Calculated properties

Formula & Symmetry & Case & Functional & Remark & Result \\
\hline
Y$_{6}$C$_{3}$Se$_{2}$S & C2/m & - & HISS & - & volume 19.6 Å3/atom \\
ordered In$_{0.6}$Ga$_{0.4}$As$_{0.2}$Sb$_{0.8}$ & R3m & - & DFT-HSE06 & - & formation energy -0.24 eV/atom \\
ordered In$_{0.25}$Al$_{0.75}$Sb$_{0.5}$P$_{0.5}$ & P3m1 & +1.5% [1-100] uniaxial strain & revTPSS & - & volume 26.3 Å3/atom \\
VTa$_{4}$MoC$_{6}$ & P-3m1 & - & PET-OMAD-S (machine-learned potential) & without LO-TO splitting & highest phonon wavenumber at q = 0 (without LO–TO splitting) 700 cm^-1 \\
ZrZnAl$_{2}$ & P4/mmm & with the lattice vectors of ZrAuAl$_{2}$ & DFT-PBEsol & without LO-TO splitting & highest phonon wavenumber at q = 0 (without LO–TO splitting) 313 cm^-1 \\
ordered InSb$_{0.75}$P$_{0.25}$ & P-43m & - & mBJ & - & conduction-band effective mass 0.03 mₑ \\
Na2Ga2O2SSe & Pm & +2% biaxial strain in the (001) plane, other dimensions held & TASK & - & calculated direct band gap 4.237 eV \\
TlScGeBr6 & P312 & - & DFT-PBEsol & - & Θ$_{D}$ (elastic) 121.4 K \\
CdY$_{2}$ScN & P4/mmm & with the lattice vectors of MgY$_{2}$ScN & DFT-HSE06 & - & calculated energy gap 0.00 eV \\
BaIrPdO$_{6}$ & P312 & - & MS1 & - & net magnetic moment μ 0.33 Bohr magnetons per atom \\
MgZn$_{2}$Ge$_{3}$As$_{6}$ & C2 & with the lattice vectors of Zn$_{2}$CdGe$_{3}$As$_{6}$ & DFT-r2SCAN & without LO-TO splitting & highest phonon wavenumber at q = 0 (without LO–TO splitting) 327 cm^-1 \\
ordered In$_{0.75}$Ga$_{0.25}$P$_{0.5}$Sb$_{0.5}$ & C2 & (100)-plane biaxial strain: +2% & DFT-HSE06 & - & calculated direct band gap 0.615 eV; E$_{strain}$ 5.848 meV atom⁻¹; average in-plane stress (σ$_{xx}$ + σ$_{yy}$)/2 (tensile > 0) 1.613 GPa \\
Cd3Hg2Se5 & I-4m2 & +2% uniaxial strain along [100], other dimensions held & MACE-MPA-0+D3(BJ) (machine-learned potential) & without LO-TO splitting & highest phonon wavenumber at q = 0 (without LO–TO splitting) 182 cm^-1 \\
Ba$_{2}$Mn$_{4}$PbGe$_{3}$ & Amm2 & - & DFT-r2SCAN & doubtful: it relaxed to a cell whose proportions differ from the given one's by over 8% & frequency of the lowest Γ-point optical mode (negative values denote imaginary frequencies) 55.73 cm^-1 \\
In2Al2N3P & Cm & +1.5% uniaxial strain along [001] & DFT-r2SCAN & - & lattice parameter a 12.75 Å; b-axis lattice constant 3.487 Å; length of lattice vector c 6.129 Å; mass per unit volume 4.869 g/cm3; average nearest-neighbour interatomic distance 2.023 Å; shortest P nearest-neighbour distance 2.273 Å \\
ordered K$_{0.5}$Na$_{0.5}$AlSi & P4mm & - & DFT-PBEsol & without LO-TO splitting & highest phonon wavenumber at q = 0 (without LO–TO splitting) 386 cm^-1 \\
ordered Mg$_{0.25}$Cd$_{0.75}$S$_{0.75}$Se$_{0.25}$ & Cm & - & DFT-r2SCAN & - & volume 25.5 Å3/atom \\
Al$_{4}$Ga$_{2}$SbAs$_{5}$ & R3 & - & MACE-MPA-0 (machine-learned potential) & - & single-crystal elastic constant C44 26.58 GPa; largest normal-mode wavenumber at the simulation cell's Brillouin-zone center 323.7 cm^-1; ΔE$_{mix}$ vs. R3 Al$_{2}$GaSb$_{3}$ and R3 Al$_{2}$GaAs$_{3}$ 14.60 meV atom⁻¹; ν$_{VRH}$ 0.299; theoretical Vickers hardness (H$_{v}$, empirical model) 4.797 GPa; aggregate compressional wave velocity V$_{P}$ 5.138 km s⁻¹ \\
ordered MgSn$_{0.5}$Si$_{0.5}$N$_{2}$ & I-42m & - & DFT-r2SCAN & without LO-TO splitting & highest phonon wavenumber at q = 0 (without LO–TO splitting) 780 cm^-1 \\
Ti$_{2}$CoAl$_{3}$ & R-3m & at a pressure of 2 GPa & MS-PBEl & - & electronic density of states near the Fermi level (within about 0.2 eV) 0.863 states/eV per atom \\
ScInTe2 & P63/mmc & - & DFT (LDA) & - & electronic density of states near the Fermi level (within about 0.2 eV) 0.185 states/eV per atom; VRH shear modulus G 26.39 GPa; Young's modulus (Voigt–Reuss–Hill average) 65.29 GPa; single-crystal elastic constant C11 68.22 GPa; single-crystal elastic constant C12 23.20 GPa; single-crystal elastic constant C13 27.17 GPa \\
GaAlB$_{3}$N$_{5}$ & R3m & - & HSEsol & - & conduction-band effective mass 0.43 mₑ \\
TaTi3Ge2 & I4mm & - & PET-OMAD-S (machine-learned potential) & without LO-TO splitting & highest phonon wavenumber at q = 0 (without LO–TO splitting) 348 cm^-1 \\
ordered CsK$_{0.5}$Rb$_{0.5}$S & P-4m2 & - & DFT-r2SCAN & without LO-TO splitting & highest phonon wavenumber at q = 0 (without LO–TO splitting) 179 cm^-1 \\